{"formula": "ZrO2 glass", "case": "reaction Zr-O + HBr → Zr-Br + H-O of one molecule with one Zr-O bond, product of attack at the Zr of one ZrO7 unit, on a typical 2.05 Å bond whose leaving O was shared by 3 Zr at 98° and 140° to it", "xc": "r2SCAN+rVV10", "remark": "a learned potential made the glass; other bonds change too; the molecule falls apart with no barrier; the attacked bond doesn't fully break", "net Bader charge of the zirconium atom under attack [e]": 2.62, "Bader charge of the leaving oxygen [e]": -1.36, "q_Bader(Br of the molecule) [e]": -0.63, "Bader charge of the transferred hydrogen [e]": 0.61}